Computed values

compound & symmetry & case & lab value & functional & remark & result \\
\hline
Ag$_2$InSn (010) surface & No. 11 & 4.9 Å film & - & GGA-PBEsol & - & surface formation energy 0.62 J/m2 \\
α-GeTe & R3m & (11-20) surface, 4.2 Å film & - & GGA-PBEsol & - & mean NN distance 2.759 angstrom; distance between the top and bottom atomic planes of the slab 2.222 angstrom; shortest nearest-neighbor distance 2.759 angstrom \\
HgAg3 & Pm-3m & (111) surface, 4.7 Å film & - & LDA & - & mean NN distance 2.844 angstrom; distance between the top and bottom atomic planes of the slab 2.595 angstrom; shortest nearest-neighbor distance 2.830 angstrom \\
ZrWSi & Ima2 & (010) surface, 12.5 Å film & - & GGA-PBEsol & - & calculated band gap 0.00 eV \\
Ta$_2$WMoS$_8$ & No. 25 & V$_{S}^{0}$ (next to 1 Mo and 2 Ta), 24-atom cell, from the pure elements & - & MACE-MPA-0 (machine-learned potential) & doubtful: it includes the strain energy of another functional's geometry & formation energy 2.60 eV \\
tetraindium tritelluride (In$_4$Te$_3$) & No. 166 & - & - & LDA & doubtful & density of states N(E) averaged over approximately E$_F$ ± 0.4 eV 0.436 states/eV per atom \\
Cs$_2$ClI (11$\bar{2}$0) surface & No. 166 & 10.0 Å film & - & LDA & - & mean NN distance 3.376 angstrom; distance between the top and bottom atomic planes of the slab 7.654 angstrom; shortest nearest-neighbor distance 3.256 angstrom \\
Hf$_3$TiCN$_3$ (110) surface & No. 99 & 4.5 Å film & - & GGA-PBE & - & electron work function 2.76 eV \\
Zr$_2$CN (11$\bar{2}$0) surface & No. 166 & 9.9 Å film & - & GGA-PBE & - & mean NN distance 2.226 angstrom; distance between the top and bottom atomic planes of the slab 8.155 angstrom; shortest nearest-neighbor distance 2.176 angstrom \\
Y$_3$Lu$_2$AlO$_9$ & No. 157 & - & - & GGA-PBE & doubtful: the cell and its end members may not have kept one structure & energy of mixing ΔE$_{mix}$ (reference states: YLuO$_3$ and YAlO$_3$, both in space group P3m1) -62.76 meV/atom \\
wurtzite GaAs & P63mc & - & GaAs (phase not stated): band gap 1.5 eV (p-type, from I-V curves on (110) surface, scanning tunneling spectroscopy) & r²SCAN & - & calculated band gap 0.94 eV \\
Na$_4$AgCl$_5$ & No. 71 & I$_{Cl}$ (site 2 of 3), 1 in 15 & - & PET-OMat-S+D3(BJ) (machine-learned potential) & - & substitution energy 1.03 eV \\
3R-WS2 & R3m & sheet, 3 layers & - & r2SCAN+D3(BJ) & - & cleaving energy 0.47 J/m2 \\
CdCr2Se4 & I41/amd & P substituting for Se, 1 in 16 & - & GGA-PBEsol & - & calculated electronic gap between occupied and empty levels 0.000 eV \\
In$_2$BrI & No. 38 & - & - & PET-OMat-S (machine-learned potential) & - & V/N 36.9 Å³/atom \\
Ni$_2$P$_2$S$_3$Te$_3$ & No. 8 & nanosheet, 1 layer & - & LDA & doubtful & electron work function 4.88 eV \\